First-principles data

According to HISS, a vacancy–S defect pair (v_Si–S_C) in 4H-CSi (P63mc, #186) (hk configuration, Si(h) and C(k) sites, total magnetic moment 1 μ_B for q = +1 and 2 μ_B for q = 0) (remark: the spin is unsure; may be a broken-symmetry spin state; other motions may carry the capture; such barriers missed their lab check, and real ones can be far lower) has a ΔE_b for e⁻ capture (Marcus), initial charge state +1 of 1.20 eV.

According to r²SCAN, a vacancy–C defect pair (v_O–C_O) in monoclinic HfO2 (at O sites with 4 Hf neighbors (average 2.20 Å) and 3 Hf neighbors (average 2.08 Å), spin moment 0 μB in the +2 charge state and 1 μB in the +1 charge state, with the +1 charge state in a metastable structure) (remark: it has rearranged away from the named sites; one charge is never the lowest (negative U); one vibration describes it poorly; the host also self-traps holes; from an extrapolated curve; such barriers missed their lab check, and real ones can be far lower) has a hole capture barrier from Marcus theory (initial charge state +1) of 1.24 eV.

According to r²SCAN, Ge on the P site in GaP (net magnetization 1 μB (q = 0), 0 μB (q = -1)) (remark: depends on the cell's size; such barriers missed their lab check, and real ones can be far lower) has a hole capture barrier from Marcus theory (initial charge state -1) of 0.02 eV.

According to HSE06, a vacancy–Ca defect pair (v_Ga–Ca_Ga) in GaN (net magnetization 2 μB (q = +2), 1 μB (q = +1)) (remark: the same atoms are lower as another defect; other motions may carry the capture; the carrier moves to other atoms on the way, and a lower barrier may exist; such barriers missed their lab check, and real ones can be far lower) has a ΔE_b for e⁻ capture (Marcus), initial charge state +2 of 1.80 eV.

At the HISS level, Ta in an interstitial position in β-N4Si3 (net magnetization 3 μB (q = +2), 2 μB (q = +1)) (remark: such barriers missed their lab check, and real ones can be far lower) shows a ΔE_b for e⁻ capture (Marcus), initial charge state +2 of 1.89 eV.

According to DD-r2SCAN, Si on Ga's site next to interstitial F in InGaZnO4 (P2/m) (with its cations ordered, net spin 2 μB at charge +2 and 1 μB at charge +1) (remark: the same atoms are lower as another defect; the pair isn't bound at some charges; such barriers missed their lab check, and real ones can be far lower) has a ΔE_b for e⁻ capture (Marcus), initial charge state +2 of 0.79 eV, a hole capture barrier E_b (classical, CCD, initial charge state q = +1) of 0.04 eV and a hole capture barrier from Marcus theory (initial charge state +1) of 0.05 eV.

According to HISS, Co on the Mg site in MgO (total magnetic moment 2 μB for q = +1 and 3 μB for q = 0, metastable configuration at q = +1) (remark: a lower electronic state was found; such barriers missed their lab check, and real ones can be far lower) has a hole capture barrier from Marcus theory (initial charge state 0) of 0.00 eV.

At the DD-r2SCAN level, Os on the Ti site in tetragonal O3SrTi (net magnetization 3 μB (q = +1), 2 μB (q = 0)) (remark: the carrier changes its orbital on the way; depends on the cell's size; may include a distortion of the host itself; such barriers missed their lab check, and real ones can be far lower) shows a ΔE_b for e⁻ capture (Marcus), initial charge state +1 of 0.00 eV, a hole capture barrier E_b (classical, CCD, initial charge state q = 0) of 1.20 eV and a hole capture barrier from Marcus theory (initial charge state 0) of 1.20 eV.

At the HISS level, Cd on Sn's site in rutile SnO2 (P42/mnm) (net spin 2 μB at charge 0 and 1 μB at charge -1) (remark: such barriers missed their lab check, and real ones can be far lower) shows a ΔE_b for e⁻ capture (Marcus), initial charge state 0 of 0.28 eV and a hole capture barrier from Marcus theory (initial charge state -1) of 0.03 eV.

At the r²SCAN level, Sn on the Hf site in zircon-type HfO4Si (net magnetization 0 μB (q = 0), 1 μB (q = -1)) (remark: one charge is never the lowest (negative U); such barriers missed their lab check, and real ones can be far lower) shows a ΔE_b for e⁻ capture (Marcus), initial charge state 0 of 0.01 eV, a hole capture barrier E_b (classical, CCD, initial charge state q = -1) of 2.28 eV and a hole capture barrier from Marcus theory (initial charge state -1) of 1.83 eV.

At the DD-r2SCAN level, an O self-interstitial in HfO4Zr (Pc, #7) (net magnetization 1 μB (q = -1), 0 μB (q = -2)) (remark: one charge is never the lowest (negative U); the host also self-traps holes; such barriers missed their lab check, and real ones can be far lower) shows a hole capture barrier from Marcus theory (initial charge state -2) of 0.02 eV.

According to r²SCAN, Cr on the Ga site in CuAu-I ordered As2GaIn (P-4m2, #115) (net magnetization 3 μB (q = 0), 4 μB (q = -1)) (remark: one charge would lose its carrier to a band; such barriers missed their lab check, and real ones can be far lower) has a ΔE_b for e⁻ capture (Marcus), initial charge state 0 of 0.18 eV and a hole capture barrier from Marcus theory (initial charge state -1) of 0.23 eV.

At the DD-r2SCAN level, a vacancy–Si defect pair (v_Al–Si_Al) in AlN (net magnetization 3 μB (q = +1), 2 μB (q = 0)) (remark: the spin is unsure; such barriers missed their lab check, and real ones can be far lower) shows a hole capture barrier from Marcus theory (initial charge state 0) of 0.50 eV.

At the r²SCAN level, a Ni–Al defect pair (Ni_i–Al_Si) in Si (net magnetization 1 μB (q = 0), 0 μB (q = -1)) (remark: other motions may carry the capture; such barriers missed their lab check, and real ones can be far lower) shows a ΔE_b for e⁻ capture (Marcus), initial charge state 0 of 0.22 eV.

At the HISS level, Cu on Ga's site in zinc-blende GaSb (F-43m) (net spin 1 μB at charge -1 and 0 μB at charge -2) (remark: depends on the cell's size; such barriers missed their lab check, and real ones can be far lower) shows a hole capture barrier from Marcus theory (initial charge state -2) of 0.23 eV.

At the HSE06 level, C on the O site in hexagonal La2O3 (net magnetization 2 μB (q = +2), 1 μB (q = +1)) (remark: one charge is never the lowest (negative U); such barriers missed their lab check, and real ones can be far lower) shows a ΔE_b for e⁻ capture (Marcus), initial charge state +2 of 0.35 eV.